Computed values

Within rev-vdW-DF2, orthorhombic WHf₃Se₈ (Pmm2) is found to have a density of states within about 0.4 eV of the Fermi level of 0.411 states/eV per atom.
tetragonal TaSbO₄F₂ (I4̄2m) was studied in SevenNet-0 (machine-learned potential), where its energy of formation equals -2.18 eV/atom.
Within PBE, tetragonal Mg₄P₂Se (P4/mmm) is found to have a density of states within about 0.4 eV of the Fermi level of 0.396 states/eV per atom.
Within PBE, a (110) slab of tetragonal PdNiAu₂ (P4/mmm) (6.2 Å film) is found to have a surface energy of 1.26 J/m2.
Within r2SCAN, the (100) surface of PdAu3 (I4/mmm) (8.1 Å film) is found to have a density of states within about 0.2 eV of the Fermi level of 0.314 states/eV per atom.
Within r2SCAN, a (112̄0) slab of rhombohedral ordered AlAs₀.₂₅Sb₀.₇₅ (R3m) (10.7 Å film) is found to have a surface energy of 0.63 J/m2.
tetragonal ordered Si₀.₅Ge₂.₅C (P4̄2m) was studied in PET-OMat-S (machine-learned potential), where its bulk modulus equals 98 GPa.
A (111) slab of Ge-I (6.7 Å film, hydrogen-capped) was studied in HSE06, where its theoretical band gap equals 1.26 eV.
Within r2SCAN+SOC, a (110) slab of tetragonal Ta₂WRu (P4/mmm) (4.5 Å film) is found to have a work function of 4.50 eV.
Within PBEsol, lead on the gallium site in trigonal YScGaN₃ (P3m1) (1 in 4) is found to have a lattice constant a of 3.252 Å, a lattice constant c of 7.851 Å, a mean distance from the doped site to its 6 nearest neighbours of 2.296 Å and a change in volume per atom of 3.334 %.
Within PBEsol, a substitutional ruthenium impurity in alpha-Fe (1 in 32) is found to have a density of states within about 0.4 eV of the Fermi level of 0.937 states/eV per atom, a spin polarisation near the Fermi level of 33.07 %, a net spin moment of the cell of 67.03 μB and a largest spin moment on one atom of 2.253 μB.
Within r2SCAN, the (11-20) surface of Rb2PdC2 (P-3m1) (10.9 Å film) is found to have an electron affinity of 0.97 eV.